Within rev-vdW-DF2, the band of the O-H stretch of OH bonded to Hf (the highest in wavenumber of 3 such; one mode per cell) at the reacting site before the step Hf-O-H* + TiCl4 → Hf-O-TiCl3* + HCl (earlier: HfCl4 binds at O-H and loses Cl as HCl, then H2O replaces the grafted group's Cl with OH, releasing HCl (three times)) on (101) surface of α-cristobalite SiO2 with 4.9 Q³ silanols/nm² (1.6 nm² surface cell) (remark: not checked against measurements) is found to have a per-cell infrared absorption intensity for light polarized normal to the surface of 99 km/mol.